{"compound": "CdZn2S3", "space_group": "Cc", "method": "r2SCAN meta-GGA", "frequency of the most intense Raman mode [cm⁻¹]": 293, "% of total integrated Raman intensity in the dominant peak": 20, "scattering efficiency of the strongest Raman line [×10⁻⁹ per cm per sr]": 42, "total Raman scattering efficiency S [×10⁻⁹ per cm per sr]": 210, "average electronic dielectric constant": 5.48}
{"compound": "BiInO3", "space_group": "R3c", "method": "r2SCAN meta-GGA", "frequency of the most intense Raman mode [cm⁻¹]": 141, "% of total integrated Raman intensity in the dominant peak": 24, "scattering efficiency of the strongest Raman line [×10⁻⁹ per cm per sr]": 750, "total Raman scattering efficiency S [×10⁻⁹ per cm per sr]": 3100, "average electronic dielectric constant": 5.33}